## Ni8Si2Sb (C2/m, no. 12)
r²SCAN results
density of states at the Fermi level with spin-orbit coupling: 0.67 per eV per atom

## Mg3PdAu2 (P4/mmm, no. 123)
r²SCAN results
density of states at the Fermi level with spin-orbit coupling: 0.30 per eV per atom

## Nb2PdSn (P21/m, no. 11)
r²SCAN results
density of states at the Fermi level with spin-orbit coupling: 0.55 per eV per atom

## La2PtCuSi4 (Amm2, no. 38)
r²SCAN results
density of states at the Fermi level with spin-orbit coupling: 0.24 per eV per atom
cohesive energy with SOC: 5.29 eV atom⁻¹

## BaPdCuSb2 (P4/nmm, no. 129)
r²SCAN results
density of states at the Fermi level with spin-orbit coupling: 0.37 per eV per atom

## KHg2ZnF8 (P-1, no. 2)
r²SCAN results
density of states at the Fermi level with spin-orbit coupling: 0.27 per eV per atom

## BaIrCuAl5 (Imm2)
r²SCAN results
density of states at the Fermi level with spin-orbit coupling: 0.28 per eV per atom

## PdPtBr5 (C2/m, no. 12)
r2SCAN+rVV10 results
density of states at the Fermi level with spin-orbit coupling: 0.18 per eV per atom